Crystal; Symmetry; System; Functional; Result
TaRhCoZn; I-4m2; neutral zinc-on-rhodium antisite defect, 32-site supercell, all Δμ = 0 relative to the elemental phases; r2SCAN; defect formation energy 1.95 eV
Co2Pd2Ni5(100); C2/m; 5.1 Å thick film; PBEsol+SOC; "electronic DOS in a window of about ±0.2 eV centered on the Fermi energy 1.685 states/eV per atom; maximum local spin moment 2.054 μ_B; highest atom-resolved orbital moment mL in absolute value 0.139 μ_B"
Ag3Sn4(001); C2/m; 11.1 Å thick film; SevenNet-l3i5 (machine-learned potential); surface energy γ 0.48 J m⁻²
La5Ga2(001); C2/c; 4.3 Å thick film; PBEsol; "mean distance to the closest neighbouring atom 3.034 Å; vertical distance between the film's topmost and bottommost nuclei 3.800 Å; minimum nearest-neighbour distance 2.911 Å"
Sc4IrPd3; P4/mmm; -; HSE06; electronic DOS in a window of about ±0.4 eV centered on the Fermi energy 0.435 states/eV per atom
Ta8Pt; Fmmm; -; HSE03; electronic DOS in a window of about ±0.2 eV centered on the Fermi energy 0.731 states/eV per atom
Sn2GeS3Se3; P3m1; neutral germanium-on-tin antisite defect (site 2 of 2), 36-site supercell, all Δμ = 0 relative to the elemental phases; PET-OMat-S+D3(BJ) (machine-learned potential); defect formation energy 0.72 eV
Y5Sc4In4(101); I4/m; 8.8 Å thick film; HSE06; calculated energy gap 0.00 eV
Ti4CrGa3(100); I4/mmm; 8.5 Å thick film; r2SCAN; surface energy γ 1.88 J m⁻²
SrGeF6; R-3m; (11-20) surface, 3.6 Å film; BEEF-vdW; EA 3.44 eV
TiZn3; -; (0001) film, about 8 Å thick; HSE06; electronic DOS in a window of about ±0.2 eV centered on the Fermi energy 0.467 states/eV per atom
MgRu2B2; P4/mbm; cobalt atom occupying a ruthenium lattice site, 1 out of 12; PBEsol; electronic DOS in a window of about ±0.4 eV centered on the Fermi energy 0.387 states/eV per atom
Zr5Fe4Rh(110); P4/mmm; 6.7 Å thick film; r2SCAN; "mean distance to the closest neighbouring atom 2.732 Å; vertical distance between the film's topmost and bottommost nuclei 4.708 Å; minimum nearest-neighbour distance 2.665 Å"
CaAl2Se4; I422; -; HSE06; average volume per atom 25.3 Å^3/atom
Y3AsTe2; P-3m1; scandium atom occupying an yttrium lattice site (next to 3 As and 3 Te), 1 out of 12; PBEsol; electronic DOS in a window of about ±0.4 eV centered on the Fermi energy 0.490 states/eV per atom
YSc2N3; P-3m1; aluminum atom occupying a scandium lattice site, 1 out of 8; PBEsol; electronic DOS in a window of about ±0.4 eV centered on the Fermi energy 0.040 states/eV per atom